{"formula": "interstitial B at the Σ5 (310)[001] symmetric tilt grain boundary in fcc Cu", "case": "one B atom per 0.20 nm² of boundary, pulled along its normal at 0 K with the lateral lattice held, 40-site bicrystal 3.6 Å across at its narrowest with boundaries 12 Å apart, strain counted from the clean bicrystal's length, tension positive", "xc": "r2SCAN", "stress along the loading direction at 18% strain [GPa]": 18.8, "stress along the loading direction at 18.75% strain [GPa]": 18.9}
{"formula": "a-InGaO (In:Ga = 2:1)", "case": "In atom (bonded to 5 O; to 6 O without the defect; 3.97 Å from the defect) at an O vacancy holding one H (charge -1; as H on metal; the missing O was bonded to 2 In and 2 Ga; nearest metals In at 1.6 Å, In at 2.0 Å, Ga at 2.2 Å, Ga at 3.0 Å and Ga at 3.3 Å)", "xc": "HSE06 on r2SCAN geometries", "remark": "such values missed their lab check, which had only other elements; a learned potential made the glass; it may ionize in a larger cell; metals trap two of the electrons, and in HSE06 such forms are almost never as stable as charge +1; includes a lasting rearrangement of the glass", "¹¹⁵In quadrupolar coupling constant C_Q [MHz]": 239}
{"formula": "the aqueous cleavage of the Si-Br bond of Si(SiH3)3-Br (a cluster model of silicon after a halogen's etch) by water", "case": "no further explicit waters, etchant at 1 mol/L, direct path with no adduct", "xc": "PBE0-D3(BJ)/SMD//B3LYP-D4", "remark": "this method missed its lab check; no saddle was found, so a constrained structure stands in for it", "G(TS) − G(separated reactants) at 25 °C for forming Si-O and breaking Si-Br [kJ/mol]": 114.0}
{"formula": "low quartz (SiO2)", "case": "O-site C next to an O vacancy (CO–VO), spin magnetic moments of 0 and 1 μB in charge states +2 and +1, respectively", "xc": "HISS", "remark": "an unsure charge correction; such values missed their lab check", "relaxation energy in charge state +2, from the equilibrium geometry of charge state +1 [eV]": 1.22, "Huang–Rhys factor for lattice relaxation after the charge-state change +1 → +2, evaluated in charge state +2": 27, "effective vibrational quantum ħΩ at charge +2 along the generalized coordinate Q between charge states +2 and +1 [meV]": 36, "relaxation energy in charge state +1, from the equilibrium geometry of charge state +2 [eV]": 1.39, "Huang–Rhys factor for lattice relaxation after the charge-state change +2 → +1, evaluated in charge state +1": 28, "effective vibrational quantum ħΩ at charge +1 along the generalized coordinate Q between charge states +2 and +1 [meV]": 41}
{"formula": "AlN(0001) with H2O on one quarter of the topmost Al atoms and OH on all the others", "case": "band of the Al-O stretch of OH2 bonded to Al (mixed with the motion of the slab's own bonds; 3 modes per cell), lateral cell size 1.0 nm²", "xc": "PBEsol", "remark": "the slab has an unscreened polarization field", "average length of the bonds undergoing the stretching vibration [Å]": 1.842}
{"formula": "gaseous Hf(OSiH2OSiH2OSiH2CH3)(CH3O)(MeCp)2", "xc": "ωB97X-D3(BJ)", "dipole moment μ [D]": 2.87}
{"formula": "tungsten-doped rutile GeO2 (P42/mnm), 4.17% Ge-site substitution, 1.5×10²¹ cm⁻³", "case": "periodic array of neutral dopants, undoped r2SCAN lattice, site symmetry mmm, no SOC", "xc": "HSE06 on r2SCAN geometries", "remark": "not checked against measurements; another form is close in energy, and other methods may prefer it", "calculated mean energy of the lowest majority-spin W d level in the gap above the valence band edge [eV]": 1.98, "calculated bottom of the lowest majority-spin W d level in the gap (above the valence band edge) [eV]": 1.98, "calculated top of the lowest majority-spin W d level in the gap above the valence band edge [eV]": 1.98, "filling of the lowest majority-spin W d level in the gap [%]": 100, "share on W of the lowest majority-spin W d level in the gap [%]": 78}
{"formula": "AlAs", "sg": "#216", "case": "H interstitial at the Al-core 30° Shockley partial dislocation, Burgers vector 1/6⟨112⟩, line along ⟨110⟩, glide plane (111), core structure: glide set, with its core atoms paired along the line, one defect per 16.1 Å of line", "xc": "r2SCAN", "remark": "this method missed its lab check in Si; includes the potential of a charged line, which depends on the cell", "binding energy to the dislocation (positive = attractive) for a mid-gap Fermi level, charge state +1 at the core and -1 in the bulk [eV]": 2.08, "binding energy to the dislocation in charge state +1 (positive = attractive) [eV]": 2.27}
{"formula": "bixbyite In2O3", "sg": "Ia-3", "case": "N on O's site next to Ti on In's site, charge 0, on the In site with 6 O at 2.13 to 2.23 Å", "xc": "r2SCAN", "net Bader charge of one oxygen atom located 2.2 Å from the centre of the defect [e]": -1.28, "net Bader charge of one oxygen atom located 2.3 Å from the centre of the defect [e]": -1.30, "net Bader charge of one oxygen atom located 2.4 Å from the centre of the defect [e]": -1.28, "net Bader charge of one oxygen atom located 2.5 Å from the centre of the defect [e]": -1.28, "net Bader charge of one indium atom located 2.6 Å from the centre of the defect [e]": 1.89, "average Bader charge of 2 In atoms 2.9 Å from the defect center [e]": 1.89}
{"formula": "(-111) facet of HfF4", "case": "reaction Hf* + 4 F* + 2 CH4(g) → Hf vacancy + HfF2(CH3)2(g) + 2 HF(g) at a top Hf atom (originally bonded to 6 F), lateral cell area of 1.78 nm²", "xc": "r2SCAN+rVV10", "remark": "this method missed its lab check on which materials etch", "overall reaction energy per atom removed [eV]": 7.66}
{"formula": "initially clean GaAs(110) after adsorption of 8.9 O atoms per nm²", "case": "reaction 1/2 O2(g) → O(surface), lateral cell area of 1.35 nm²", "xc": "rev-vdW-DF2//r2SCAN+rVV10", "remark": "r2SCAN+rVV10 missed its lab check on metals; a rebuilt layer, which a real surface needn't reach", "ΔE_r averaged over coverage from 0 to this value [eV]": -2.48, "mean ΔE_rxn from 4.4 nm⁻² up to this coverage [eV]": -2.46}
{"formula": "a free-standing (001) film of 2 cation layers cut from monoclinic (P21/c) HfO2", "case": "in-plane lattice relaxed, with areas as cut, bare", "xc": "r2SCAN+rVV10", "remark": "not checked against measurements; the film left that phase as it relaxed, and what it became depends on the search", "strain energy relieved by in-plane lattice relaxation [meV per cation]": 511.7}
{"formula": "a-InZnO (In:Zn = 1:2)", "case": "O atom (bonded to 2 In and 2 Zn; 3.86 Å from the defect) at an O vacancy (charge +2; the missing O was bonded to 1 In and 3 Zn; nearest metals Zn at 2.5 Å, In at 2.8 Å, Zn at 2.9 Å, Zn at 3.0 Å and Zn at 3.1 Å)", "xc": "HSE06 on r2SCAN geometries", "remark": "such values missed their lab check; a learned potential made the glass", "¹⁷O NMR quadrupolar coupling parameter C_Q [MHz]": -2.58}
{"formula": "ordered Hf0.5Zr0.5O2", "sg": "#7", "case": "Hf-site Mg next to the H interstitial (Mg_Hf–H_i), polar orthorhombic phase, Hf and Zr in alternate (001) planes, charge 0, spin 1/2, about C1 symmetry, nucleus: Zr with 7 O at 2.02 to 2.28 Å, 2.27 Å from the atom with the most spin", "xc": "PBEsol on HSE06 geometries", "remark": "this charge is never the stable one; the isotropic part is numerically unsure by about 3 MHz; the isotropic part lacks core polarization", "a_iso(⁹¹Zr) [MHz]": 6.71}
{"formula": "stack of MoSe2, WSe2 and WSe2 (bottom to top) in AbA BcB AbA stacking", "case": "bottom-up stacking notation, uppercase anions, strained into a commensurate 1×1 cell", "xc": "rev-vdW-DF2", "remark": "not checked against measurements; sensitive to the choice of valence shells", "interlayer adhesion energy per interface [meV Å⁻²]": 22.39}
{"formula": "amorphous Ga-Zn oxide (Ga:Zn = 2:1)", "case": "O atom (bonded to 3 Ga; 3.04 Å from the defect) at an O vacancy holding two H (charge +2; as one H on metal and a hydroxyl; the missing O was bonded to 2 Ga and 1 Zn; nearest metals Ga at 1.7 Å, Zn at 2.0 Å, Ga at 2.5 Å, Zn at 2.9 Å and Ga at 3.1 Å)", "xc": "r2SCAN", "remark": "not checked against measurements; a learned potential made the glass; includes a lasting rearrangement of the glass; without the cell's charged background, about 0.2 eV higher per unit of positive charge; with the core hole its sign may differ", "initial-state O 1s core-level binding energy shift relative to the O average in the defect-free film [eV]": 0.42, "defect-induced initial-state shift in the O 1s binding energy of the same atom [eV]": 0.27}
{"formula": "a single Zr adatom on monolayer h-BN", "xc": "transition-state theory on HSE06//r2SCAN+rVV10 with r2SCAN+rVV10's prefactor", "remark": "the same calculation in r2SCAN+rVV10 missed its lab check on barriers", "single-path hopping rate in the most favourable direction at 25 °C [s⁻¹]": 4.7e+08, "single-path hopping rate in the most favourable direction at 100 °C [s⁻¹]": 2.7e+09, "single-path hopping rate in the most favourable direction at 250 °C [s⁻¹]": 2e+10, "single-path hopping rate in the most favourable direction at 400 °C [s⁻¹]": 6.1e+10}
{"formula": "amorphous-phase GeO2", "case": "one H2 molecule, at one cell's bottleneck, in a ring of 9 Ge and 9 O atoms, centred 2.29 Å from the nearest atom of the undisturbed glass, closest contact H to O 2.42 Å", "xc": "r2SCAN on r2SCAN+rVV10 geometries", "remark": "not checked against measurements; a learned potential made the glass; the top is approximate, as no saddle converged", "gas permeation barrier, taken as the maximum insertion energy along the easiest path through the glass with respect to the free gas [eV]": 0.30, "activation energy for diffusion, from the most stable site to the top of the easiest path through the glass [eV]": 0.35}
{"formula": "amorphous phase of In-Ga-Zn-O with 2:1:3 cation stoichiometry", "case": "O atom (bonded to 1 In and 2 Zn; to 2 In and 2 Zn without the defect; 2.70 Å from the defect) at an O vacancy (charge 0; the missing O was bonded to 3 In and 1 Zn; nearest metals In at 2.2 Å, In at 2.3 Å, Zn at 2.4 Å, Zn at 3.2 Å and Zn at 3.2 Å)", "xc": "r2SCAN", "remark": "not checked against measurements; a learned potential made the glass; it may ionize in a larger cell; includes a lasting rearrangement of the glass; with the core hole its sign may differ", "initial-state O 1s core-level binding energy shift relative to the O average in the defect-free film [eV]": -0.82, "defect-induced initial-state shift in the O 1s binding energy of the same atom [eV]": -0.57}
{"formula": "Si(OH)F2-CH3 cluster (model of a low-k organosilicate) at the intermediate of aqueous Si-C bond cleavage by the NH2O⁻ anion", "case": "3 further explicit waters, etchant at 1 mol/L, associative path; at this point: adduct", "xc": "B3LYP-D4/C-PCM", "d(Si–C) for the bond to the leaving group [Å]": 1.926}
{"formula": "a-GaZnO (Ga:Zn = 1:1)", "case": "O atom (bonded to 1 Ga and 2 Zn; 3.58 Å from the defect) at an O vacancy (charge +2; the missing O was bonded to 2 Ga and 2 Zn; nearest metals Ga at 1.9 Å, Zn at 2.2 Å, Zn at 2.3 Å, Ga at 3.3 Å and Zn at 3.6 Å)", "xc": "r2SCAN", "remark": "such values missed their lab check; a learned potential made the glass; includes a lasting rearrangement of the glass", "¹⁷O NMR quadrupolar coupling parameter C_Q [MHz]": 4.61, "asymmetry parameter of the nuclear quadrupole interaction": 0.63}
{"formula": "heavily Sb-doped diamond (Fd-3m, doping concentration 5.5 × 10²¹ cm⁻³, 3.12% of C lattice sites)", "case": "ordered neutral dopants, r2SCAN lattice parameters of the pristine host, site symmetry -43m", "xc": "r2SCAN", "remark": "not checked against measurements", "mean Sb nearest-neighbour bond length [Å]": 1.876, "shift of Sb away from its nominal lattice site [Å]": 0.00, "mean NN distance d_NN of the replaced atom (undoped host) [Å]": 1.541}
{"formula": "InP", "sg": "#216", "case": "In recoil, 4 P nearest neighbours, 144-atom supercell at 0 K, initial velocity ~3° from [-1-1-1] and 68° from the vector to one of those neighbours, aimed to miss the P atom 4.4 Å ahead by 2.2 Å", "xc": "r2SCAN molecular dynamics", "remark": "not checked against measurements; may be off, as a trajectory didn't conserve energy well; from the kinematics of one head-on collision with a free atom", "threshold H ion energy for any lasting displacement damage [eV]": 301, "threshold He ion energy for any lasting displacement damage [eV]": 79.9, "threshold B ion energy for any lasting displacement damage [eV]": 33.1, "threshold F ion energy for any lasting displacement damage [eV]": 21.3, "threshold Ar ion energy for any lasting displacement damage [eV]": 13.6, "threshold As ion energy for any lasting displacement damage [eV]": 10.9}
{"formula": "Ga on Ta's site in amorphous Cu50Ta50", "case": "mean over sites", "xc": "r2SCAN", "remark": "this method missed its lab check; a learned potential made the glass; only 2 sites gave a value; sites were chosen for an easy hop of the host's atom", "relative activation energy for vacancy hopping vs Ta (barrier difference less binding) [eV]": -0.08}